Compound, Space group, Case, Method, V/N [Å³ per atom]
GaB₅N₃P₃, "P6̄m2, #187", pressurized to 0.5 GPa, rev-vdW-DF2, 13
MnFeCoNi, "P4mm, #99", -, PET-OMat-S (machine-learned potential), 11